Simulation summary

| Formula | Symmetry | Theory | net magnetic moment μ [μB per atom] |
|---|---|---|---|
| TiPtAl₂ | Fm-3m | HSE06 | 0.56 |
| Fe₄AlGaB₄ | C2/m | LDA | 0.55 |
| Hf₃Co₃Ni₃In₂Ga | Imm2 | r²SCAN | 0.49 |
| FeRhCoSi | F-43m | HISS | 1.50 |